DFT results

| Crystal | Symmetry | Theory | Remark | Result | expt. |
|---|---|---|---|---|---|
| K2NiF4-type barium orthoplumbate | - | HSE06 | - | calculated Eg (direct) 3.11 eV | - |
| chalcopyrite ZnSnP2 | I-42d | HSE06 | - | calculated Eg (direct) 1.68 eV; bandgap calculated with spin–orbit coupling (SOC) 1.65 eV | band gap = 1.66 eV |
| Zn(NO3)2·2H2O | P21/c | HSE06 | - | calculated Eg (direct) 5.47 eV | - |
| BeBa2N2 | I4/mmm | HSE06 | - | calculated Eg (direct) 1.71 eV; bandgap calculated with spin–orbit coupling (SOC) 1.65 eV | - |
| Ag2NO3Br | Pnma | HSE06 | - | calculated Eg (direct) 3.44 eV; bandgap calculated with spin–orbit coupling (SOC) 3.10 eV | - |
| ZnIO4H | Cc | HSE06 | - | calculated Eg (direct) 5.21 eV | - |
| Ag2GeTe2S | Cmc21 | HSE06 | - | calculated Eg (direct) 0.86 eV; bandgap calculated with spin–orbit coupling (SOC) 0.57 eV | - |
| ZnTl2GeTe4 | I-42m | HSE06 | - | calculated Eg (direct) 0.92 eV; mass density 6.93 g/cm3; E_compound − E_competing phases 4 meV atom⁻¹ | - |
| YScB2O6 | R-3 | HSE06 | - | calculated Eg (direct) 6.62 eV | - |
| In3AlO6 | Ia-3 | HSE06 | - | calculated Eg (direct) 3.28 eV; bandgap calculated with spin–orbit coupling (SOC) 3.14 eV; mass density 6.54 g/cm3; E_compound − E_competing phases 71 meV atom⁻¹ | - |
| AgMnF4 | P21/c | HSE06 | - | calculated Eg (direct) 3.14 eV | - |
| InZn2AgPo4 | I-42m | HSE06 | - | calculated Eg (direct) 0.12 eV | - |
| Sr4GeN4 | C2/c | HSE06 | - | calculated Eg (direct) 2.07 eV; bandgap calculated with spin–orbit coupling (SOC) 1.98 eV | - |
| In2HgCu2S5 | C222_1 | HSE06 | - | calculated Eg (direct) 0.94 eV; bandgap calculated with spin–orbit coupling (SOC) 0.93 eV | - |
| cubic caesium hexafluoroaluminate | - | HSE06 | - | calculated Eg (direct) 8.77 eV | - |
| AgErS2 | I4_1md | HSE06 | 4f levels left out | calculated Eg (direct) 3.25 eV | - |